Calculated properties

the reaction AlI3* → AlI2* + I* on Al-terminated θ-CuAl2(001) by RPBE//rev-vdW-DF2 (remark: an earlier saddle may be higher; no saddle was found on the path) -> energy of the proposed path's top above the adsorbed reactant 0.25 eV, energy of the proposed path's top relative to the gas-phase reactant -1.04 eV
H2(ads) → 2 H(ads) on Ru(0001) covered with 5.9 C2H5 nm⁻², slab area 1.02 × 10⁻¹⁴ cm² per cell by optB88-vdW//rev-vdW-DF2 (remark: the same calculation in rev-vdW-DF2 missed its lab check on clean surfaces' barriers; a stray imaginary mode, so a lower structure may lie near; an adsorbed state may be short-lived; getting through the layer probably has a higher barrier; no saddle, as the path falls straight to the products) -> energy of the proposed path's top above the adsorbed reactant 0.05 eV
reaction IrO(Cp)* → IrO* + (Cp)* on Ir(211) by rev-vdW-DF2 (remark: this method missed its lab check; no saddle, as the path falls straight to the products; the top lies below the separated reactants or products) -> energy of the proposed path's top above the adsorbed reactant -0.08 eV
surface reaction MoOF4_ads → MoF4_ads + O_ads on single-crystal Mo(321) by RPBE//rev-vdW-DF2 (remark: it probably has a faster way to split; no saddle, as the path falls straight to the products) -> energy of the proposed path's top above the adsorbed reactant 0.34 eV, energy of the proposed path's top relative to the gas-phase reactant -2.40 eV
decomposition of adsorbed Ir(CH2CHCH2)2 to adsorbed Ir(CH2CHCH2) and adsorbed CH2CHCH2 on Al/Ir-terminated IrAl(110) by r2SCAN+rVV10//rev-vdW-DF2 (remark: the same calculation in rev-vdW-DF2 missed its lab check; a bond is so stretched that an adsorbate may be little more than its pieces; no saddle, and the path may rise further) -> energy of the proposed path's top above the adsorbed reactant 0.47 eV
reaction SiCH2CHCH2* → CH2CHCH2* + Si* on Si-terminated MnP-type RhSi(011) (axes b < a < c) by r2SCAN+rVV10//rev-vdW-DF2 (remark: the same calculation in rev-vdW-DF2 missed its lab check; no saddle was found on the path) -> energy of the proposed path's top above the adsorbed reactant 0.35 eV
reaction Mo(N(CH3)2)2* → Mo(N(CH3)2)* + N(CH3)2* on Si-terminated tetragonal MoSi2(112) by optB88-vdW//rev-vdW-DF2 (remark: the same calculation in rev-vdW-DF2 missed its lab check; no saddle was found on the path) -> energy of the proposed path's top above the adsorbed reactant 0.90 eV
the reaction CHOH* → COH* + H* on Rh(211) by r2SCAN+rVV10//rev-vdW-DF2 (remark: the same calculation in rev-vdW-DF2 missed its lab check; no saddle, as the path falls straight to the products; the slab's lower magnetic state isn't used) -> energy of the proposed path's top above the adsorbed reactant 0.38 eV
AlClI2(a) → AlI2(a) + Cl(a) on the Al-terminated (110) face of Al3Ta by optB88-vdW//rev-vdW-DF2 (remark: the same calculation in rev-vdW-DF2 missed its lab check; no saddle was found on the path; the top lies below the separated reactants or products) -> energy of the proposed path's top above the adsorbed reactant 0.33 eV, energy of the proposed path's top relative to the gas-phase reactant -2.20 eV
the reaction Ti(CH3CH(CH3)O)3* → Ti(CH3CH(CH3)O)2* + CH3CH(CH3)O* on Si-terminated C54-TiSi2(111) by r2SCAN+rVV10//rev-vdW-DF2 (remark: the same calculation in rev-vdW-DF2 missed its lab check; no saddle was found on the path) -> energy of the proposed path's top above the adsorbed reactant 0.95 eV
*W(CH3)4 → *W(CH3)3 + *CH3 on the Si-terminated (112) facet of tetragonal-phase WSi2 by r2SCAN+rVV10//rev-vdW-DF2 (remark: the same calculation in rev-vdW-DF2 missed its lab check; no saddle, as the path falls straight to the products) -> energy of the proposed path's top above the adsorbed reactant 0.09 eV
the reaction Mo(NH)Cl3* → Mo(HCl)NCl2* on Mo/N-terminated β-Mo2N(001) by RPBE//rev-vdW-DF2 (remark: the program warned about an electronic state; no saddle was found on the path; the top lies below the separated reactants or products) -> energy of the proposed path's top above the adsorbed reactant 1.79 eV
reaction AlCpI* → Al(Cp)* + I* on Al/Ni-terminated NiAl(110) by r2SCAN+rVV10//rev-vdW-DF2 (remark: the same calculation in rev-vdW-DF2 missed its lab check; no saddle was found on the path) -> energy of the proposed path's top above the adsorbed reactant 0.00 eV
the reaction AlH(CH3)2Cl* → AlH(CH3)2* + Cl* on Al/Sc-terminated Al3Sc(111) by optB88-vdW//rev-vdW-DF2 (remark: the same calculation in rev-vdW-DF2 missed its lab check; no saddle, as the path falls straight to the products) -> energy of the proposed path's top above the adsorbed reactant 0.19 eV